Computed values

| crystal | space group | system | theory | remark | result |
|---|---|---|---|---|---|
| tetragonal Rh4Pt5Zn | P4/mmm, tetragonal | (110) face, film 7.7 angstroms in thickness | TM | doubtful: it includes the strain energy of another functional's geometry | E_surf 2.6 J m-2 |
| tetragonal Ag6Cu | I4/mmm, tetragonal | neutral Cu-on-Ag antisite defect (site 3 of 3), copper-rich, 35 atoms/cell | PBEsol | - | formation energy E_f 0.2 eV |
| tetragonal CaFePN | P4/nmm, tetragonal | Cd-on-Ca substitution, 1 of 8 replaced | r2SCAN+SOC | - | electronic DOS in a window of about ±0.4 eV centered on the Fermi energy 0.344 states/eV per atom |
| hexagonal TaCrGe | P-62m, hexagonal | (10-10) face, film 5.8 angstroms in thickness | HSE06 | doubtful: it includes the strain energy of another functional's geometry | E_surf 1.8 J m-2 |
| tetragonal Mg4Ag5Bi | P4/mmm, tetragonal | (110) face, film 7.1 angstroms in thickness | PBEsol | - | calculated E_gap 0.0 eV |
| rhombohedral SmCsSe2 | R-3m, rhombohedral | - | r2SCAN | - | net magnetization 1.2 μB/atom |
| wolframite-type MgMoO4 | - | Ag-on-Mo substitution, with 25% silver | mBJ | - | net spin magnetisation per cell 1 μ_B; maximum site-projected spin moment 0.705 μ_B |
| monoclinic Y2NiAl4Si2 | C2/m, monoclinic | - | LDA | - | electronic DOS in a window of about ±0.4 eV centered on the Fermi energy 0.336 states/eV per atom |
| trigonal Ba2Rh | P-3m1, trigonal | (10-10) face, film 15.4 angstroms in thickness | PBEsol | - | E_surf 0.5 J m-2 |
| orthorhombic NbMo2ReS8 | Pmm2, orthorhombic | P-on-S substitution (next to 1 Mo and 2 Re), 1 of 16 replaced | r2SCAN+D3(BJ) | - | lattice parameter a 3.202 Å; cell parameter along the b axis 12.04 Å; lattice constant c 5.547 Å; doped-site bond distance d_avg, averaged over the 3 nearest neighbours 2.435 Å; per-atom volume change ΔV/V0 -0.514 % |
| rhombohedral PtTe | R-3m, rhombohedral | vanadium-on-Pt substitution, 1 of 14 replaced | optB88-vdW | - | electronic DOS in a window of about ±0.4 eV centered on the Fermi energy 0.496 states/eV per atom |
| tetragonal Ni2AuZn | P4/mmm, tetragonal | Hg-on-Zn substitution, 1 of 8 replaced | r2SCAN | doubtful | substitution energy 1.3 eV |